Calculated properties

Calculations on Al on Si's site in β-Si3N4 (P63/m) (charge 0, spin 1/2, about Cs symmetry, nucleus: N with 2 Si at 1.77 Å and 1 Al at 1.91 Å, with the most spin) with r2SCAN on HSE06 geometries yield a ¹⁴N nuclear quadrupole coupling constant of 3.18 MHz and a N↑ − N↓ in the atom's Voronoi cell of 0.599 electrons. Calculations on iron on the silicon site (Fe_Si) in sinoite (Si₂N₂O) (charge +1, spin 3/2, about C1 symmetry, nucleus: N with 2 Si at 1.74 to 1.76 Å and 1 Fe at 1.80 Å, 1.8 Å from the atom with the most spin) with DD-PBE0 on HSE06 geometries (remark: the ground state is unsure; the sign means little, as η is near 1) yield a ¹⁴N nuclear quadrupole coupling constant of 2.89 MHz. Calculations on a nitrogen interstitial (Nᵢ) in GaN (charge +2, spin 1/2, about C1 symmetry, nucleus: N with 1 N at 1.18 Å and 2 Ga at 2.05 Å, part of the defect, 1.18 Å from the atom with the most spin) with r2SCAN on HSE06 geometries yield a ¹⁴N nuclear quadrupole coupling constant of 4.43 MHz and a N↑ − N↓ in the atom's Voronoi cell of 0.253 electrons.